Calculated properties

ordered Zr0.8Ti0.2O2 [Immm]; r2SCAN+D3(BJ)-ATM (remark: doubtful); electron effective mass m*: 2.16 m_0
potassium hexabromostannate(IV) (K2SnBr6) [P2_1/c]; DFT (r2SCAN); electron effective mass m*: 0.66 m_0
YCs3Br6 [Fm-3m], at 3 GPa; DFT (r2SCAN); calculated min. direct gap: 4.989 eV
ordered Cd0.5Zn0.5S [P3m1], +1.5% biaxial strain in the (0001) plane; DFT-PBE; lowest Γ-point phonon frequency excluding acoustic modes (imaginary reported as negative): 36.13 cm⁻¹
Mo5WNb [Fmm2]; DFT-PBEsol; average volume per atom: 15.6 A^3/atom
ordered BiTe0.5Se0.5 [P3m1], -4.5% uniaxial strain along [1-100]; PBE+D3(BJ); unit cell dimension a: 4.196 Å; c: 23.59 Å; crystallographic density D_x: 8.412 g/cm3; mean nearest-neighbor separation: 2.993 Å; minimum first-shell distance around Bi: 2.861 Å; longest Bi–neighbour distance in the first coordination sphere: 3.375 Å
ReMo3S8 [Pmm2], +3% uniaxial strain along [100]; PBE+D3(BJ) (remark: doubtful); electronic density of states near the Fermi level (within about 0.4 eV): 0.271 states/eV per atom
lead monoxide (PbO), atomically thin sheet; hybrid DFT (HSE06); ionisation energy: 5.36 eV
Sn6S5Se [Amm2], -3% biaxial strain in the (001) plane, other dimensions held; rev-vdW-DF2; mean in-plane stress (negative in compression): -4.382 GPa
WMo [Cmme], +1.6% biaxial strain in the (001) plane; DFT (r2SCAN); average volume per atom: 16.1 A^3/atom
NbMo2N3 [P-6]; DFT-PBEsol; average volume per atom: 10.8 A^3/atom
ReNbS4 [P-6m2]; r2SCAN+rVV10; electronic density of states near the Fermi level (within about 0.2 eV): 0.719 states/eV per atom